| Formula | System | Method | Remark | Result |
|---|---|---|---|---|
| Cu at the coincidence boundary between Ru (0001) and hexagonal wurtzite AlN (000-1) terminated by N | one solute atom per 0.76 nm², matched at 4:3 surface cells, rotated by 30°, AlN strained by 0.5% and 0.5% | DFT-r2SCAN | this method missed its lab check; an idealized interface, with no sites tried inside the AlN; includes a transfer of charge that parted faces wouldn't have | ΔW_sep per solute atom (Rice-Wang), solute on the AlN fracture surface, negative for embrittlement -0.42 eV; W_sep(segregated) − W_sep(clean) per unit area, solute on the AlN fracture surface -0.09 J m-2 |
| Ag dopant in an asymmetrical Σ9 [1-10] (111)/(-1-15) tilt grain boundary of FCC Cu | one solute atom per 1.00 nm² | RPBE | only its sign in r2SCAN was checked against measurements | Rice-Wang strengthening energy per solute atom (positive = strengthening, negative = embrittling), solute in its most stable site on either fracture surface -0.29 eV |
| O at the Ir(111)/β-Si3N4(0001) coincidence interface | one solute atom per 1.60 nm², matched at 25:3 surface cells, rotated by 30°, Si3N4 strained by 3.2% and 3.2% | DFT-PBEsol | the same calculation in r2SCAN missed its lab check; an idealized interface, with no sites tried inside the Si3N4; includes a transfer of charge that parted faces wouldn't have | ΔW_sep per solute atom (Rice-Wang), solute on the Si3N4 fracture surface, negative for embrittlement 0.98 eV |
| Cl substituting for Al at the coincidence interface of Al-terminated θ-CuAl2(001) with TiN(001) | one solute atom per 0.72 nm², matched at 1:4 surface cells, rotated by 0°, TiN strained by 0.3% and 0.3% | DFT-r2SCAN | this method missed its lab check; an idealized interface, with no sites tried inside the TiN | ΔW_sep per solute atom (Rice-Wang), solute on the CuAl2 fracture surface, negative for embrittlement -2.49 eV; W_sep(segregated) − W_sep(clean) per unit area, solute on the CuAl2 fracture surface -0.55 J m-2 |
| interstitial B at the Σ3 (111)[1-10] symmetric tilt grain boundary in NiAl with the CsCl structure | one solute atom per 0.57 nm² | RPBE | not checked against measurements | Rice-Wang strengthening energy per solute atom (positive = strengthening, negative = embrittling), solute in its most stable site on either fracture surface -0.94 eV |
| boron substituting for silicon at the Σ5 (210)[001] symmetric tilt grain boundary in fluorite NiSi2 | one solute atom per 1.30 nm² | RPBE | not checked against measurements; the fracture surfaces are metastable; the cut leaves faces that lie above the crystal's plain ones | ΔW_sep per solute atom (Rice-Wang), as-cleaved solute site, negative for embrittlement 0.41 eV |
| interstitial B at the coincidence interface of Si-terminated CoSi2(111) with β-Si3N4(0001) | one solute atom per 0.49 nm², matched at 4:1 surface cells, rotated by 0°, Si3N4 strained by -1.2% and -1.2% | RPBE | the same calculation in r2SCAN missed its lab check; an idealized interface, with no sites tried inside the Si3N4; the fracture surfaces are metastable | ΔW_sep per solute atom (Rice-Wang), solute on the CoSi2 fracture surface, negative for embrittlement -0.39 eV |
| H at the Σ13 symmetric tilt grain boundary of bcc Mo with boundary plane (431) and tilt axis [-111] | one solute atom per 1.01 nm² | DFT-r2SCAN | only its sign was checked against measurements | Rice-Wang strengthening energy per solute atom (positive = strengthening, negative = embrittling), solute in its most stable site on either fracture surface -0.72 eV; change in work of separation per unit area (solute at its most stable site on either fracture surface) -0.11 J m-2 |
| interfacial Si in the Cu(111)/Ta-TaN(0001) coincidence interface (Ta-terminated TaN, WC structure type) | one solute atom per 0.66 nm², matched at 4:3 surface cells, rotated by 30°, TaN strained by -0.6% and -0.6% | DFT-r2SCAN | this method missed its lab check; an idealized interface, with no sites tried inside the TaN; the host has moments that may be an artifact; the conductor would break within itself first | ΔW_sep per solute atom (Rice-Wang), solute on the TaN fracture surface, negative for embrittlement 0.17 eV; W_sep(segregated) − W_sep(clean) per unit area, solute on the TaN fracture surface 0.04 J m-2 |
| Si at the Rh/TiN coincidence phase boundary with (111) planes facing each other and N-terminated TiN | one solute atom per 1.00 nm², matched at 16:13 surface cells, rotated by 13.9°, TiN strained by -0.4% and -0.4% | RPBE | the same calculation in r2SCAN missed its lab check; an idealized interface, with no sites tried inside the TiN | effect of solute on work of separation, per solute atom, Rice-Wang (positive = cohesion-enhancing, negative = embrittling), Rh-side fracture surface carrying the solute -0.36 eV |
| Co at the coincidence interface of Cu(111) with β-Si3N4(0001) | one solute atom per 0.50 nm², matched at 9:1 surface cells, rotated by 0°, Si3N4 strained by -0.3% and -0.3% | RPBE | the same calculation in r2SCAN missed its lab check; an idealized interface, with no sites tried inside the Si3N4; the conductor would break within itself first; the fracture surfaces are metastable | effect of solute on work of separation, per solute atom, Rice-Wang (positive = cohesion-enhancing, negative = embrittling), Cu-side fracture surface carrying the solute 0.37 eV |
| interstitial O at the coincidence interface of IrAl(110) with Ta-terminated WC-type TaN(0001) | one solute atom per 1.14 nm², matched at 9:16 surface cells, rotated by 5.9°, TaN strained by -0.4% and -4.2% | DFT-PBEsol | the same calculation in r2SCAN missed its lab check; an idealized interface, with no sites tried inside the TaN; the conductor would break within itself first | ΔW_sep per solute atom (Rice-Wang), solute on the TaN fracture surface, negative for embrittlement -2.97 eV |
| S at the coincidence interface of Cu(111) with N-terminated wurtzite AlN(000-1) | one solute atom per 0.72 nm², matched at 13:9 surface cells, rotated by 13.9°, AlN strained by -2.2% and -2.2% | RPBE | the same calculation in r2SCAN missed its lab check; an idealized interface, with no sites tried inside the AlN; the fracture surfaces are metastable; the conductor would break within itself first; includes a transfer of charge that parted faces wouldn't have | ΔW_sep per solute atom (Rice-Wang), solute on the AlN fracture surface, negative for embrittlement -1.31 eV |
| Cl impurity at the Σ9 (114)[1-10] symmetric tilt grain boundary in face-centered cubic Rh | one solute atom per 1.23 nm² | RPBE | only its sign in r2SCAN was checked against measurements; the fracture surfaces are metastable | Rice-Wang strengthening energy per solute atom (positive = strengthening, negative = embrittling), solute in its most stable site on either fracture surface -4.30 eV |
| Ru-for-Ti substitution at the (131) twin interface in TiSi2 with the C54 structure | one solute atom per 0.73 nm², with a the shortest axis and c the longest | DFT-r2SCAN | not checked against measurements | Rice-Wang strengthening energy per solute atom (positive = strengthening, negative = embrittling), solute in its most stable site on either fracture surface -0.68 eV; change in work of separation per unit area (solute at its most stable site on either fracture surface) -0.15 J m-2; surface segregation energy from a substitutional site in bulk TiSi2, solute at its most stable site on either fracture surface (negative if bound) -0.94 eV |
| Ga segregated at the Σ5 (310)[001] symmetric tilt grain boundary in fcc Ag | one solute atom per 1.07 nm² | DFT-r2SCAN | only its sign was checked against measurements | ΔW_sep per solute atom (Rice-Wang), as-cleaved solute site, negative for embrittlement 0.03 eV; change in ideal work of separation per area, solute remaining where cleavage leaves it 0.00 J m-2 |
| interstitial B at the Σ3 (111)[1-10] symmetric tilt grain boundary in CsCl-type RuAl | one solute atom per 0.62 nm² | DFT-r2SCAN | not checked against measurements; the fracture surfaces are metastable; the host has moments that may be an artifact | Rice-Wang strengthening energy per solute atom (positive = strengthening, negative = embrittling), solute in its most stable site on either fracture surface -1.86 eV; change in work of separation per unit area (solute at its most stable site on either fracture surface) -0.48 J m-2; E(solute at its most stable site on either fracture surface) − E(solute on an interstitial site in bulk RuAl) -2.00 eV |
| Si-for-Ni substitution at the coincidence-type interphase boundary between (110)-oriented NiAl and (0001)-oriented Ru | one solute atom per 0.93 nm², matched at 8:15 surface cells, rotated by 30°, Ru strained by -0.2% and -2.2% | DFT-r2SCAN | this method missed its lab check; an idealized interface, with no sites tried inside the Ru; the conductor would break within itself first | ΔW_sep per solute atom (Rice-Wang), solute on the NiAl fracture surface, negative for embrittlement 0.56 eV; W_sep(segregated) − W_sep(clean) per unit area, solute on the NiAl fracture surface 0.10 J m-2 |
| B at the Ir(111)/α-Al2O3(0001) coincidence interface with Al-terminated α-Al2O3 | one solute atom per 0.77 nm², matched at 3:1 surface cells, rotated by 30°, Al2O3 strained by -1.1% and -1.1% | RPBE | the same calculation in r2SCAN missed its lab check; an idealized interface, with no sites tried inside the Al2O3; the cell's two interfaces act on each other across the thin layer | effect of solute on work of separation, per solute atom, Rice-Wang (positive = cohesion-enhancing, negative = embrittling), Ir-side fracture surface carrying the solute 0.28 eV |
| interstitial H solute at the [001] Σ5 (310) symmetric tilt grain boundary in L1₂-structured Al3Sc | one solute atom per 1.06 nm² | DFT-PBEsol | not checked against measurements | ΔW_sep per solute atom (Rice-Wang), as-cleaved solute site, negative for embrittlement -0.06 eV |
| Si substituting for Ni at the coincidence interface of NiAl(110) with Si-terminated 3C-SiC(111) | one solute atom per 1.16 nm², matched at 10:14 surface cells, rotated by 10.9°, SiC strained by 1.4% and -0.6% | DFT-r2SCAN | this method missed its lab check; an idealized interface, with no sites tried inside the SiC | ΔW_sep per solute atom (Rice-Wang), solute on the NiAl fracture surface, negative for embrittlement -0.41 eV; W_sep(segregated) − W_sep(clean) per unit area, solute on the NiAl fracture surface -0.06 J m-2 |
| Th at the coincidence interface of Ir(111) with Ti-terminated TiN(111) | one solute atom per 1.02 nm², matched at 16:13 surface cells, rotated by 13.9°, TiN strained by 0.8% and 0.8% | DFT-PBEsol | the same calculation in r2SCAN missed its lab check; an idealized interface, with no sites tried inside the TiN; the conductor would break within itself first | effect of solute on work of separation, per solute atom, Rice-Wang (positive = cohesion-enhancing, negative = embrittling), Ir-side fracture surface carrying the solute -3.59 eV |
| Cu substituting for Co at the coincidence interface of Si-terminated CoSi2(111) with Ti(0001) | one solute atom per 0.86 nm², matched at 7:12 surface cells, rotated by 10.9°, Ti strained by -2.2% and -2.2% | DFT-r2SCAN | this method missed its lab check; an idealized interface, with no sites tried inside the Ti; the partner has distorted; the fracture surfaces are metastable; the host has moments that may be an artifact; the interface was relaxed in a higher electronic state; the conductor would break within itself first | ΔW_sep per solute atom (Rice-Wang), solute on the CoSi2 fracture surface, negative for embrittlement -0.57 eV; W_sep(segregated) − W_sep(clean) per unit area, solute on the CoSi2 fracture surface -0.11 J m-2 |
| C54 TiSi2(001)/Ti-terminated TiN(111) coincidence interface containing interstitial F | one solute atom per 1.38 nm², matched at 7:19 surface cells, rotated by 4.2°, TiN strained by -3.1% and -3.6%, with a the shortest axis and c the longest | RPBE | the same calculation in r2SCAN missed its lab check; an idealized interface, with no sites tried inside the TiN; the host has moments that may be an artifact; the interface was relaxed in a higher electronic state; the conductor would break within itself first | ΔW_sep per solute atom (Rice-Wang), solute on the TiN fracture surface, negative for embrittlement -2.46 eV |